First-principles data

| Compound | Space group | Functional | Remark | net magnetization [μB/atom] |
|---|---|---|---|---|
| rubidium palladium sulfide (Rb₂Pd₃S₄) | Fmmm, no. 69 | r²SCAN+rVV10 | - | 0.00 |
| barium vanadium oxide (BaV₄O₉) | P4/n, no. 85 | r²SCANh | - | 0.00 |
| Ag₂GeMgS₄ | Pc, no. 7 | HSE06 | - | 0.00 |
| Al₂Cu₂S₃Te | C2, no. 5 | HSE06 | - | 0.00 |
| Mg₃Zn₂Ga₃ intermetallic | Cmcm, no. 63 | r2SCAN | - | 0.00 |
| gallium ruthenium oxide (GaRuO₄) | Cmmm, no. 65 | r2SCAN | - | 0.00 |
| Sr2NCl | R-3m | optB86b-vdW | - | 0.00 |
| Li2BiNi3O8 | P4332 | r²SCAN+U | - | 0.21 |
| EuTb2S4 | I-42d | r2SCAN | 4f moments left out; the magnetic order is undecided | 1.00 |
| iron scandium sulfide (Fe₂Sc₂S₅) | Cmc2₁, no. 36 | r2SCAN | - | 0.00 |
| Ga₂S₂Te | Cc, no. 9 | r²SCAN+rVV10 | - | 0.00 |
| GeLa₄Te₃ | Cmmm, no. 65 | r²SCAN+rVV10 | - | 0.00 |